Computed values

Crystal	Case	Functional	Remark	Result
gaseous HNSi	name: iminosilylene	G0W0@ωB97X-D3(BJ)//ωB97X-D3(BJ)	-	ionization energy of occupied level 1, counted from the highest, degenerate levels grouped 10.6 eV; ionization energy of occupied level 2, counted from the highest, degenerate levels grouped 11.5 eV; ionization energy of occupied level 3, counted from the highest, degenerate levels grouped 17.6 eV
gaseous MgBr(NH2)	name: amidobromomagnesium	G0W0@ωB97X-D3(BJ)//ωB97X-D3(BJ)	-	ionization energy of occupied level 1, counted from the highest, degenerate levels grouped 9.3 eV
gaseous GeCl(NMe2)2	name: chlorobis(dimethylamido)germanium	G0W0@ωB97X-D3(BJ)//ωB97X-D3(BJ)	not checked against measurements	ionization energy of occupied level 1, counted from the highest, degenerate levels grouped 8.0 eV; ionization energy of occupied level 2, counted from the highest, degenerate levels grouped 8.7 eV; ionization energy of occupied level 3, counted from the highest, degenerate levels grouped 8.9 eV; ionization energy of occupied level 4, counted from the highest, degenerate levels grouped 9.8 eV; ionization energy of occupied level 5, counted from the highest, degenerate levels grouped 11.1 eV; ionization energy of occupied level 6, counted from the highest, degenerate levels grouped 11.4 eV
gaseous B(OiPr)	name: isopropoxoboron	G0W0@ωB97X-D3(BJ)//ωB97X-D3(BJ)	-	ionization energy of occupied level 1, counted from the highest, degenerate levels grouped 9.1 eV; ionization energy of occupied level 2, counted from the highest, degenerate levels grouped 12.6 eV; ionization energy of occupied level 3, counted from the highest, degenerate levels grouped 12.8 eV; ionization energy of occupied level 4, counted from the highest, degenerate levels grouped 14.0 eV; ionization energy of occupied level 5, counted from the highest, degenerate levels grouped 14.3 eV; ionization energy of occupied level 6, counted from the highest, degenerate levels grouped 14.8 eV
gaseous MgS	name: magnesium monosulfide	G0W0@ωB97X-D3(BJ)//ωB97X-D3(BJ)	-	ionization energy of occupied level 1, counted from the highest, degenerate levels grouped 7.8 eV
gaseous CF3COMe	name: 1,1,1-trifluoroacetone	G0W0@ωB97X-D3(BJ)//ωB97X-D3(BJ)	-	ionization energy of occupied level 1, counted from the highest, degenerate levels grouped 11.1 eV; ionization energy of occupied level 2, counted from the highest, degenerate levels grouped 14.1 eV; ionization energy of occupied level 3, counted from the highest, degenerate levels grouped 14.7 eV; ionization energy of occupied level 4, counted from the highest, degenerate levels grouped 15.7 eV; ionization energy of occupied level 5, counted from the highest, degenerate levels grouped 16.0 eV; ionization energy of occupied level 6, counted from the highest, degenerate levels grouped 16.2 eV
gaseous SnH2(C2H4)	name: (ethylene)dihydridotin	G0W0@ωB97X-D3(BJ)//ωB97X-D3(BJ)	-	ionization energy of occupied level 1, counted from the highest, degenerate levels grouped 8.1 eV
gaseous MoCpH	name: (cyclopentadienyl)hydridomolybdenum	G0W0@ωB97X-D3(BJ)//ωB97X-D3(BJ)	not checked against measurements; a ground state's spin is unsure	ionization energy of occupied level 1, counted from the highest, degenerate levels grouped 6.4 eV; ionization energy of occupied level 2, counted from the highest, degenerate levels grouped 7.2 eV; ionization energy of occupied level 3, counted from the highest, degenerate levels grouped 7.3 eV; ionization energy of occupied level 4, counted from the highest, degenerate levels grouped 7.5 eV; ionization energy of occupied level 5, counted from the highest, degenerate levels grouped 9.3 eV; ionization energy of occupied level 6, counted from the highest, degenerate levels grouped 9.6 eV